| formula | space group | theory | result |
|---|---|---|---|
| ScInS3 | P2_1/m, No. 11 | r2SCAN+rVV10 | exfoliation energy (E_exf) 17.0 meV Å⁻²; exfoliation energy E_exf 43 meV/atom; E_exf (unrelaxed layer) 21.5 meV Å⁻²; monolayer ionization energy 6.80 eV |
| FeSi2O6 | C2/c, No. 15 | r2SCAN+U+rVV10 | exfoliation energy (E_exf) 14.4 meV Å⁻²; exfoliation energy E_exf 19 meV/atom; monolayer ionization energy 8.39 eV; single-layer electron affinity 6.76 eV |
| Lu2Te5O13 | P-1, No. 2 | r2SCAN+rVV10 | exfoliation energy (E_exf) 49.2 meV Å⁻²; exfoliation energy E_exf 69 meV/atom; monolayer ionization energy 5.76 eV |
| US2I2 | C2/m, No. 12 | r2SCAN+rVV10 | exfoliation energy (E_exf) 11.2 meV Å⁻²; exfoliation energy E_exf 55 meV/atom; exfoliation energy relative to a lower-energy bulk stacking 12.2 meV Å⁻² |
| Nb2NiTe2Se4 | C2/m, No. 12 | r2SCAN+rVV10 | exfoliation energy (E_exf) 20.9 meV Å⁻²; exfoliation energy E_exf 75 meV/atom; N(EF) of the monolayer 0.28 per eV per atom; VB–CB overlap (monolayer) 0.54 eV; single-layer work function Φ 5.03 eV |
| MoNF3 | P-1, No. 2 | r2SCAN+rVV10 | exfoliation energy (E_exf) 10.3 meV Å⁻²; exfoliation energy E_exf 35 meV/atom; E_exf (unrelaxed layer) 13.5 meV Å⁻²; monolayer ionization energy 8.95 eV |
| Ba6RhN2 | C2/m, No. 12 | r2SCAN+rVV10 | exfoliation energy (E_exf) 38.1 meV Å⁻²; exfoliation energy E_exf 188 meV/atom; exfoliation energy relative to a lower-energy bulk stacking 39.6 meV Å⁻²; N(EF) of the monolayer 0.45 per eV per atom; single-layer work function Φ 2.79 eV |
| C3H4KN7O | P2_1, No. 4 | r2SCAN+rVV10 | exfoliation energy (E_exf) 49.3 meV Å⁻²; exfoliation energy E_exf 69 meV/atom; E_exf (unrelaxed layer) 65.9 meV Å⁻²; monolayer ionization energy 6.27 eV; single-layer electron affinity 1.97 eV |
| La(H2PO2)3·H2O | P-1, No. 2 | r2SCAN+rVV10 | exfoliation energy (E_exf) 21.6 meV Å⁻²; exfoliation energy E_exf 36 meV/atom; E_exf (unrelaxed layer) 26.8 meV Å⁻²; monolayer ionization energy 6.53 eV |
| Zr3TiTe20 | Amm2, No. 38 | r2SCAN+rVV10 | exfoliation energy (E_exf) 16.7 meV Å⁻²; exfoliation energy E_exf 76 meV/atom; electrostatic potential step across the monolayer 0.02 eV; monolayer thickness t (top to bottom atomic plane) 5.39 Å; center-to-center distance between adjacent layers in the bulk 7.35 Å |
| TaO2At | Cmcm | r2SCAN+rVV10 | exfoliation energy (E_exf) 19.1 meV Å⁻²; exfoliation energy E_exf 35 meV/atom; monolayer ionization energy 4.88 eV |
| Bi2Se | P-3m1 | r2SCAN+rVV10 | exfoliation energy (E_exf) 35.6 meV Å⁻²; exfoliation energy E_exf 46 meV/atom; N(EF) of the monolayer 0.43 per eV per atom; single-layer work function Φ 4.57 eV; monolayer thickness t (top to bottom atomic plane) 21.87 Å |
| BaSn2P2 | R-3m, No. 166 | r2SCAN+rVV10 | exfoliation energy (E_exf) 38.1 meV Å⁻²; exfoliation energy E_exf 115 meV/atom; monolayer ionization energy 4.84 eV |
| AuSnF6 | P-1 | r2SCAN+rVV10 | exfoliation energy (E_exf) 25.7 meV Å⁻²; exfoliation energy E_exf 92 meV/atom; monolayer ionization energy 8.46 eV |
| SbAs | C2/m | r2SCAN+rVV10 | exfoliation energy (E_exf) 29.0 meV Å⁻²; exfoliation energy E_exf 135 meV/atom; monolayer ionization energy 4.40 eV |
| Ca2CuSi | R3m, No. 160 | r2SCAN+rVV10 | exfoliation energy (E_exf) 56.7 meV Å⁻²; exfoliation energy E_exf 204 meV/atom; N(EF) of the monolayer 0.65 per eV per atom; electrostatic potential step across the monolayer 0.08 eV; net magnetic moment of the monolayer 0.43 μB per formula unit |